[r2SCAN+rVV10] Ca4TiSn3Si4O20 (P-1, no. 2): cell volume per atom = 12 Å3/atom
[DFT-r2SCAN] Li3IrO4 (Cmmm): maximum local moment m_max = 0.76 μ_B, magnetization = 0.00 T, energy of the lowest non-ferromagnetic order relative to the ferromagnetic state = -12 meV per magnetic atom
[DFT-r2SCAN] PbTcO3 (Imma): maximum local moment m_max = 1.53 μ_B, magnetization = 0.00 T, energy of the lowest non-ferromagnetic order relative to the ferromagnetic state = -307 meV per magnetic atom
[DFT-r2SCAN] Pr2Te4O11 (C2/c), (101) surface, against: InP (remark: 4f levels left out): ionization potential (semilocal DFT) = 5.78 eV, semi-local DFT electron affinity (EA) = 1.84 eV
[HSE06+MBD-FI (on r2SCAN+rVV10's structures)] Bi3B5O12 (Pnma, no. 62), scheme: MBD-FI, parts: layers: HSE06 exfoliation energy per unit area with many-body dispersion (MBD-FI) = 57.06 meV/Å²
[r2SCAN+rVV10] Cs2PbTe3 (Pnma, no. 62), (101) facet: surface energy = 0.2 J/m2
[the study of adsorption in HSE06 (starting from r2SCAN+rVV10's structures)] Na2GeSe3 (P21/c, no. 14), (100) facet: H adsorption energy (HSE06) = 0.98 eV
[DFT-r2SCAN] neodymium stannate (P21/c, no. 14): crystal density = 6.73 g/cc, E_compound − E_competing phases = 196 meV/atom
[r2SCAN+rVV10, averaged at 300 K] CsCuPdS5 (P21/m, no. 11): mean hole effective mass mh* = 1.23 m_e
[DFT-HSE06] tetragonal perovskite sodium tantalate: computed minimum direct band gap = 4.21 eV, computed electronic band gap Eg with SOC included = 3.66 eV [experimental value: NaTaO3 (perovskite): band gap = 4.0 eV (approximate value); NaTaO3 (perovskite, Pnma): band gap = 4.0 eV (powder, solid-state synthesis at 850 °C)]
[DFT-r2SCAN] SrNiF4 (Cmc21, no. 36): computed E_gap = 3.5 eV
[DFT-HSE06] Cd2OS (I-42d, no. 122): computed minimum direct band gap = 1.32 eV
[r2SCAN+D4] yttrium(III) selenide (R-3m, no. 166): net spin moment = 0.0 μ_B/atom
[r2SCAN+rVV10] Mg2ZnO3 (P-3m1), (10-12) surface: semi-local DFT electron affinity (EA) = 1.40 eV, ionization potential (semilocal DFT) = 5.32 eV
[DFT-r2SCAN] ScIn2 (Cmmm), (131) surface: surface energy = 0.9 J/m2
[DFT-r2SCAN] SnTaO3 (C2, no. 5): crystal density = 6.91 g/cc, E_compound − E_competing phases = 108 meV/atom, E_coh = 6.31 eV atom⁻¹
[HSEsol] Sc7In8TiSe16 (C2/m, no. 12): ΔEf = -1.3 eV atom⁻¹
[derived from a search for surface states (r2SCAN+rVV10)] Ba3Ag2S4 (C2/m, no. 12) (remark: may differ on a face or cut of like energy): surface-to-bulk band gap ratio (semilocal DFT) = 81 %
[the study of doping limits (r2SCAN, against HSE06's band edges)] ordered Cd0.5Zn0.5S (P-4m2, no. 115): depth of the n-type pinning level below the bottom of the conduction band = -0.41 eV, p-type doping limit relative to the valence band maximum = -0.08 eV, larger of the n-type and p-type doping limits = -0.08 eV
[r2SCAN+rVV10] Gd3Pt5 (P-62m, no. 189): ΔEf = -1.2 eV atom⁻¹
[DFT-PBEsol] KTiTaO5 (Pnma, no. 62): ΔEf = -2.9 eV atom⁻¹
[DFT-r2SCAN] Y2SiSe (I41/amd): ΔEf = -1.5 eV atom⁻¹
[r2SCAN+rVV10] Hg5Se (C2/m), (001) surface: surface energy = 0.4 J/m2
[r2SCAN+rVV10] Rb2(SH)Br (P21/m, no. 11): ΔEf = -1.3 eV atom⁻¹
[DFT-r2SCAN] W2Mo (I4/mmm), slab: large: r²SCAN ΔE_ads(F) = -1.334 eV
[DFT-r2SCAN] Hf5GaSb3 (P63/mcm, no. 193): ΔEf = -0.6 eV atom⁻¹
[r2SCAN+rVV10] NiCu2Zn5 (I4/mmm, no. 139): cell volume per atom = 12 Å3/atom
[DFT-r2SCAN] ordered Mg0.5Cd0.5Te (P-4m2, no. 115): crystal density = 4.72 g/cc, E_compound − E_competing phases = 3 meV/atom, E_coh = 2.64 eV atom⁻¹
[DFT-r2SCAN] CuGa5Te8 (P-42m, no. 111): ΔEf = -0.4 eV atom⁻¹
[DFT-r2SCAN] PuAu3 (Cmcm, no. 63): cell volume per atom = 21 Å3/atom
[DFT-HSE06] AgZn2InO4 (I-42m, no. 121): computed minimum direct band gap = 1.17 eV
[DD-r2SCANH with spin-orbit coupling] Ca7SnTa12O38 (R3, no. 146): computed E_gap = 4.1 eV